DFT results

Compound, Symmetry, lab value, Theory, Remark, Result
Cr3Rh, Pm-3n, Debye temperature = 460 K (β A15), r2SCAN, "metallic, and in good metals electrons carry most of the heat", bulk over shear modulus 1.46; longitudinal sound speed 5.34 km/s; transverse sound speed 3.19 km/s; mean sound speed 3.53 km/s; Debye temperature 443 K; minimum lattice thermal conductivity 1.2 W/(m K)
BiNbO4, C2/c, -, r2SCAN, -, elastic constant (C11) 234 GPa; elastic constant (C12) 71.5 GPa; elastic constant (C13) 124 GPa; elastic constant (C22) 194 GPa; elastic constant (C23) 105 GPa; elastic constant (C33) 264 GPa
La2Pd6GaSi, Pmmn, -, r2SCAN, -, "electrons per atom (filled shells, La 5d) 1.8; band centre from the Fermi level (filled shells, La 5d) -2.88 eV; electrons per atom (filled shells, La 4f) 0.2; band centre from the Fermi level (filled shells, La 4f) -2.39 eV; electrons per atom (filled shells, Pd 4d) 9.3; band centre from the Fermi level (filled shells, Pd 4d) -3.37 eV"
YSc2Ir3, P4/mmm, -, r2SCAN, "metallic, and in good metals electrons carry most of the heat", bulk over shear modulus 2.59; longitudinal sound speed 4.58 km/s; transverse sound speed 2.31 km/s; mean sound speed 2.59 km/s; Debye temperature 296 K; minimum lattice thermal conductivity 0.76 W/(m K)